DFT results

Calculations on Ni₂SeS (Cmm2) with r2SCAN meta-GGA yield a daylight through a 10 nm film of 49 %, a width of hyperbolic range of 0.00 eV and a mean interband ε2 from 800 to 2500 nm of 26. Calculations on the cesium sodium thallium bromide Cs₂NaTlBr₆ (Fm-3m) with r²SCAN+rVV10 yield a nearest neighbours (Tl–Br) of 2.74 Å, a nearest neighbours (Na–Br) of 2.84 Å and a nearest neighbours (Cs–Br) of 3.94 Å. With r2SCAN meta-GGA, we obtain for the Ag-Zn-Al compound AgZn₇Al₁₂ (R-3) an interband ε2 (3 eV) of 6.1 and an interband ε2 (5 eV) of 1.5. Calculations on C6H4ClNO3 (P21/c) with r²SCAN+rVV10 yield an electron mass (at 10° from a) of 1.4 m_e, an electron mass (at 10° from the normal to the ab plane) of 5.2 m_e and an electron mass (along b) of 6.1 m_e. Calculations on CsMgAsS₃ (P2₁/m) with r²SCAN+rVV10 yield an electron mass (along b) of 0.17 m_e and an electron mass (along a) of 5.6 m_e. Calculations on the W-Al compound W₃Al (Cmmm) with r2SCAN meta-GGA yield a nearest neighbours (W–Al) of 2.68 Å and a nearest neighbours (W–W) of 2.73 Å. With r²SCAN+rVV10, we obtain for C₆H₂N₁₄O₄ (P2₁/c) a hole mass (at 7° from c) of 3.4 m_e, a hole mass (at 7° from the normal to the bc plane) of 4.3 m_e and a hole mass (along b) of 5.2 m_e. With r²SCAN+rVV10, we obtain for BaAg₂GeSeS₃ (P1) a bulk over shear modulus of 2.46, a longitudinal sound speed of 3.67 km/s, a transverse sound speed of 1.88 km/s, a mean sound speed of 2.11 km/s, a Debye temperature of 218 K and a minimum lattice thermal conductivity of 0.50 W/(m K). With r2SCAN meta-GGA, we obtain for NaV3Br8 (R-3m) a Curie temperature of 93 K. Calculations on the Y-Mg-Rh-Zn compound Y₃Mg₃Rh₂Zn (P-62m) with r2SCAN meta-GGA yield a states at the Fermi level of 0.60 per eV per atom. With r2SCAN meta-GGA, we obtain for the scandium zinc oxide Sc₃ZnO (C2/m) an elastic constant (C46) of -9.4 GPa. Calculations on the praseodymium silicide PrSi₂ (I4₁/amd) with r2SCAN meta-GGA yield a width of hyperbolic range of 0.00 eV and a mean interband ε2 from 800 to 2500 nm of 36. With r²SCAN+U, we obtain for FeSbO₄ (I-4m2) a magnetic moment of 0.00 μB per atom. With r2SCAN meta-GGA, we obtain for MgAg6Au5 (C2/m) a volume of 17.4 Å³ per atom. With r2SCAN meta-GGA, we obtain for Ce₂O₂Te (I4/mmm) a bulk over shear modulus of 1.96, a longitudinal sound speed of 4.19 km/s, a transverse sound speed of 2.31 km/s, a mean sound speed of 2.57 km/s, a Debye temperature of 275 K and a minimum lattice thermal conductivity of 0.63 W/(m K). Calculations on SrPt2Ga5 (Immm) with r2SCAN meta-GGA yield an interband ε2 (3 eV) of 10 and an interband ε2 (5 eV) of 7.3.